The (101) surface of Pb3O2(OH)2 (P-421c) (against: GaAs) was studied in HSE06, as a correction to r2SCAN+rVV10, where its ionization energy I from DFT-HSE06 equals 5.23 eV and its HSE06 electron affinity equals 1.57 eV.

A (011)-oriented surface of orthorhombic nickel chromium oxide NiCrO4 (Cmcm, #63) was studied in r2SCAN+rVV10, where its ionisation energy I at the semilocal level equals 7.57 eV and its E_vac − E_CBM (semilocal DFT) equals 5.91 eV.

Ba2MgTeO6 (Fm-3m) was studied in r2SCAN, where its shear modulus equals 80 GPa and its Young's modulus (Y) equals 198 GPa.

Within r2SCAN, interstitial He in NaTaPd6 (P4/mmm) (remark: with one Pd atom pushed out of its site) is found to have an Eb of one added He atom of -1.02 eV and a volume change on inserting one He atom of 40.3 Å^3.

Within r2SCAN, a (0001)-oriented surface of trigonal Ta6CN2 (P-31m, #162) is found to have a surface energy per unit area of 2.93 J/m^2.

Within r2SCAN+U, a (100)-oriented surface of monoclinic mercury titanium tantalum oxide Hg2Ti3Ta2O13 (C2/c, #15) is found to have an ionisation energy of 7.11 eV.

A (10-14)-oriented surface of hexagonal scandium tungsten carbide ScWC2 (P63/mmc, #194) was studied in r2SCAN, where its WF equals 4.20 eV.

L-SbOF was studied in rev-vdW-DF2, where its density equals 4.91 g/cc.